DFT results

formula	space group	system	theory	remark	result
orthorhombic Al₇Rh₈Sb	Cmmm	middle pair	PET-OMat-S (machine-learned potential)	-	energy of the pair relative to the two isolated defects -0.398 eV
monoclinic Zn₂AgCu₃Si₂Te₈	C2	-	DFT-PBEsol	-	crystal density 5.839 g/cm3; average distance from each atom to its closest neighbor 2.558 angstrom; a 8.468 angstrom; b lattice parameter 11.93 angstrom; unit-cell parameter c 8.483 angstrom; lattice angle β of the conventional cell 90.00 deg
monoclinic Mo₉W₂	C2/m	(001) face, 10.9 Å thick film	SOGGA	-	electron work function 3.79 eV
monoclinic MoW₃SSe₇	Cm	neutral W-site vacancy (V_W) (next to 6 Se), 24-atom supercell, referenced to the pure elements	MS-B86bl	doubtful: it includes the strain energy of another functional's geometry	ΔEf 4.61 eV